First-principles data

Compound & Symmetry & Case & Functional & Remark & Result \\
\hline
β-gallium sesquioxide & C2/m, no. 12 & H_{i}-v_{Ga}, on Ga bonded to 4 O at 1.84 Å on average, magnetization 2 μB per cell at charge 0 and 1 μB per cell at charge -1, not the lowest-energy form at charge 0 & DFT-r2SCAN & one charge is never the lowest (negative U); the spin is unsure; the host also self-traps holes; from an extrapolated curve; such barriers missed their lab check, and real ones can be far lower & classical capture barrier from the configuration-coordinate curves (hole capture at charge -1) 0.04 eV; Marcus capture barrier (hole capture at charge -1) 0.08 eV \\
isolated Co adatom on Rh(111) under 3% biaxial tensile strain & - & - & DFT-PBEsol & - & distance to the nearest Rh atom (at the easiest hop's saddle) 2.26 Å; height above the clean surface's outermost atom (at the easiest hop's saddle) 1.63 Å; Bader charge (at the easiest hop's saddle) 0.29 e; magnitude of its Hirshfeld spin moment (at the easiest hop's saddle) 2.18 μB \\
dimerized Si(100) (2×1) with a monolayer of F, one on each dimer atom & - & surface Si atom (bonded to F and Si, and to F and Cl of the adsorbate; 0.7 Å below the adsorbate-free surface's top heavy atom) beside reacted ClF3 (split into Cl (on Si) and 3 × F (on Si)), adsorbed at a surface density of 0.85 × 10¹⁴ per cm² & r2SCAN ΔSCF on r2SCAN+rVV10 geometries & other products may be lower & core-level Si 2p3/2 binding energy (from the vacuum level of the adsorbate-free surface, calibrated to one measured line) 108.59 eV; core-level Si 2p3/2 binding-energy shift (relative to the substrate's own line) 3.05 eV; initial-state part of the Si 2p3/2 shift (relative to the substrate's own line) 1.73 eV; final-state (screening) part of the Si 2p3/2 shift (relative to the substrate's own line) 1.32 eV \\
low-k organosilicate glass (SiCOH) with a 1:3 CH3:Si ratio (Si30C10O55H30 supercell) & - & reaction Si-CH3 + CH3OH → Si-OCH3 + CH4 of one molecule with one Si-CH3 bond, single site chosen for a low-energy transition state: bond length 1.84 Å, Si under attack with 3 O and 1 C neighbors, departing C with 3 H and 1 Si neighbors and angles to the bond of 110°, 111° and 112° & r2SCAN+rVV10 & barely checked against measurements; the glass is a bond-switching model; probably about 0.2 eV too low, to judge by coupled cluster on molecules & transition-state energy (relative to the free gas and the empty glass) 1.23 eV; activation barrier (from the molecule's lowest state beside the bond) 1.78 eV \\
Mg-doped, O-deficient Pca2_1 ZrO2 with Mg on 3.12% of cation sites and O vacancies on 1.56% (charge-compensating) plus 1.56% (uncompensated) of the O sites & - & σ = 0, Zr31MgO62 SQS (one configuration), monodomain, direction 1 = longest axis, direction 3 = +P defined from the fluorite structure & DFT-PBEsol & not checked against measurements & piezoelectric constant d33 -3.0 pm/V; piezoelectric constant d31 -1.4 pm/V; piezoelectric constant d32 -3.0 pm/V; piezoelectric constant d15 -2.5 pm/V; piezoelectric constant d24 10.9 pm/V; piezoelectric constant d33,f of a clamped film (along c) -4.44 pm/V \\
h-boron nitride & - & B_{N}-Al_{B}, lattice parameters fixed at measured values, defect charge -1, total spin 1/2, approximate point group Cs & PBEsol on HSE06 geometries & - & net spin on all the Al atoms 0.11 electrons; net spin on all the B atoms 0.68 electrons; net spin on all the N atoms 0.21 electrons \\
HfH(cyclo[CCHCHCHCH])Cl adsorbed on Hf/N-terminated HfN(100) & - & - & rev-vdW-DF2 & this method missed its lab check & formation energy (against Hf(s), CH4(g), HCl(g) and H2(g)) 1.00 eV \\
N3Nb4 & I4/mmm, no. 139 & interstitial Pd diffusion & RPBE on r2SCAN geometries & not checked against measurements & migration barrier (within the (001) plane) 3.00 eV; upper bound on the migration barrier (in all three dimensions) 3.72 eV; solution energy at the highest saddle (against bulk Pd) 6.92 eV \\